DFT results

CCl3F3Si (C2/m), +2.4% uniaxial strain along [100] by rVV10 -> directional harmonic mean hole mass ⟨1/m_h*⟩⁻¹ 2.504 m_e, E_strain 0.551 meV per atom, axial stress under uniaxial loading (tensile positive) 0.350 GPa